First-principles data

crystal  symmetry  theory  remark  result
RhIn2  No. 36  DFT-r2SCAN  -  lattice parameter a 3.037 Å; lattice parameter b 13.12 Å; unit-cell edge length c 6.659 Å; theoretical density 8.322 g/cc; average nearest-neighbor distance 2.669 Å; minimum first-shell distance around In 2.654 Å
WPt3  No. 123  DFT-PBEsol  without LO-TO splitting  highest Γ-point phonon frequency 198 cm⁻¹
TaB2F8  No. 12  r²SCAN+D3(BJ)  without LO-TO splitting  highest Γ-point phonon frequency 1279 cm⁻¹
Ba2CaB2Se4O2  No. 2  DFT-PBEsol  without LO-TO splitting  highest Γ-point phonon frequency 1319 cm⁻¹